Simulation summary

According to vdW-DF3-opt2, AgCdInSe3(010) surface [Cm, no. 8] (8.5 Å slab) (remark: doubtful: it includes the strain energy of another functional's geometry) has a surface energy of 0.39 J/m².
At the PBEsol level, sodium gallate(110) surface [I-42d, no. 122] (3.7 Å slab) shows a surface energy of 0.70 J/m².
According to PBEsol, the (110) surface of Mn4CoAl5 [P4/mmm] (3.9 Å film) has a surface energy of 2.20 J/m².
According to r2SCAN, Sc3Pd2(110) surface [P4/mmm, no. 123] (9.2 Å slab) has a surface energy of 1.19 J/m².
At the vdW-DF3-opt1 level, Mg4Zr5(100) surface [I4/mmm, no. 139] (9.4 Å slab) (remark: doubtful: it includes the strain energy of another functional's geometry) shows a surface energy of 1.61 J/m².
According to PBEsol, ordered In0.5Al0.5P0.5As0.5(100) surface [Pmn21, no. 31] (8.2 Å slab) has a surface energy of 0.73 J/m².
At the PBEsol level, Rb2CaBr4(100) surface [C2/m, no. 12] (12.2 Å slab) shows a surface energy of 0.14 J/m².
At the LDA level, fcc rhodium(001) surface (9.4 Å slab) (remark: doubtful: it includes the strain energy of another functional's geometry) shows a surface energy of 3.03 J/m².
According to SevenNet-0 (machine-learned potential), BeCu2I4(101) surface [I-42m, no. 121] (21.0 Å slab) has a surface energy of 0.06 J/m².
At the SevenNet-l3i5 (machine-learned potential) level, BaIrRhSi2(100) surface [I-4m2, no. 119] (6.1 Å slab) shows a surface energy of 1.13 J/m².
At the r2SCAN level, the (10-11) surface of InSnBr3 [R-3] (12.8 Å film) (remark: doubtful: it includes the strain energy of another functional's geometry) shows a surface energy of 0.09 J/m².
According to HSE06, Hf3NiGe2(100) surface [Pnma, no. 62] (15.9 Å slab) (remark: doubtful: it includes the strain energy of another functional's geometry) has a surface energy of 1.95 J/m².
According to LDA, the (110) surface of Ti2MoNi [P4/mmm] (6.6 Å film) (remark: doubtful: it includes the strain energy of another functional's geometry) has a surface energy of 2.47 J/m².
At the WC level, La5AuSn2(100) surface [Pbam, no. 55] (12.1 Å slab) (remark: doubtful: it includes the strain energy of another functional's geometry) shows a surface energy of 1.03 J/m².
According to r2SCAN+rVV10, the (11-20) surface of CoPbO6At [P312] (7.8 Å film) (remark: doubtful: it includes the strain energy of another functional's geometry) has a surface energy of 0.86 J/m².
At the PET-OMAD-S (machine-learned potential) level, indium diiodide(001) surface [Pnna, no. 52] (5.5 Å slab) shows a surface energy of 0.03 J/m².
According to r2SCAN+D4, ordered CdSe0.5Te0.5(100) surface [P4/nmm, no. 129] (4.2 Å slab) (remark: doubtful: it includes the strain energy of another functional's geometry) has a surface energy of 0.41 J/m².
According to r2SCAN+rVV10, Ba2NiZn(11-20) surface [R3m, no. 160] (4.3 Å slab) has a surface energy of 0.52 J/m².
According to rev-vdW-DF2, RuPSe(010) surface [P21/c, no. 14] (8.9 Å slab) (remark: doubtful: it includes the strain energy of another functional's geometry) has a surface energy of 1.46 J/m².
According to optB88-vdW, KRhSe2(10-10) surface [P-3m1, no. 164] (16.5 Å slab) (remark: doubtful: it includes the strain energy of another functional's geometry) has a surface energy of 0.68 J/m².
At the r2SCAN level, MnBiSe2Br(010) surface [Pnma, no. 62] (8.0 Å slab) (remark: not the ground state) shows a surface energy of 0.34 J/m².
At the PET-OMAD-S (machine-learned potential) level, ScV2Ga4(101) surface [I4/mmm, no. 139] (16.0 Å slab) shows a surface energy of 1.59 J/m².
At the PET-OMAD-S+D3(BJ) (machine-learned potential) level, ordered GaP0.8Sb0.2(100) surface [I-4, no. 82] (13.2 Å slab) shows a surface energy of 1.30 J/m².
At the HSE06 level, tricopper silicide(111) surface [Pm-3m, no. 221] (8.3 Å slab) (remark: doubtful: it includes the strain energy of another functional's geometry) shows a surface energy of 1.09 J/m².
At the HISS level, Au5Ag2(110) surface [C2/c, no. 15] (9.3 Å slab) (remark: doubtful: it includes the strain energy of another functional's geometry) shows a surface energy of 1.00 J/m².
At the r2SCAN level, the (11-20) surface of Ti10Sn7 [P-31m] (8.1 Å film) shows a surface energy of 1.63 J/m².
According to HSEsol, Zr2PbC(11-20) surface [P63/mmc, no. 194] (6.7 Å slab) (remark: doubtful: it includes the strain energy of another functional's geometry) has a surface energy of 2.10 J/m².
According to LDA, TlAlPo2(101) surface [I4/mcm, no. 140] (10.7 Å slab) (remark: doubtful: it includes the strain energy of another functional's geometry) has a surface energy of 0.47 J/m².
According to PET-OMAD-S (machine-learned potential), the (001) surface of cotunnite PbCl2 [Pnma] (5.0 Å film) has a surface energy of 0.24 J/m².
At the PET-OMAD-S (machine-learned potential) level, the (10-10) surface of PtAg5 [P-62m] (17.0 Å film) shows a surface energy of 1.20 J/m².
At the HISS level, Y6SbTe3S2(010) surface [C2/m, no. 12] (12.3 Å slab) (remark: doubtful: it includes the strain energy of another functional's geometry) shows a surface energy of 0.94 J/m².
According to r2SCAN+D4, KBiSeTe(11-20) surface [R3m, no. 160] (10.9 Å slab) has a surface energy of 0.46 J/m².